Calculated properties

MoO$_2$Br$_2$ in Cc, electrons
functional: r²SCAN + spin-orbit coupling
absolute Seebeck coefficient S(T = 300 K) at doping level N = 1e+18 cm⁻³: -581 μV/K
absolute Seebeck coefficient S(T = 300 K) at doping level N = 1e+19 cm⁻³: -382 μV/K
absolute Seebeck coefficient S(T = 300 K) at doping level N = 1e+20 cm⁻³: -184 μV/K
absolute Seebeck coefficient S(T = 300 K) at doping level N = 1e+21 cm⁻³: -44 μV/K

ZnGa$_2$GeN$_4$ in I-42m, electrons
functional: r²SCAN + spin-orbit coupling
absolute Seebeck coefficient S(T = 300 K) at doping level N = 1e+18 cm⁻³: -277 μV/K
absolute Seebeck coefficient S(T = 300 K) at doping level N = 1e+19 cm⁻³: -109 μV/K
absolute Seebeck coefficient S(T = 300 K) at doping level N = 1e+20 cm⁻³: -29 μV/K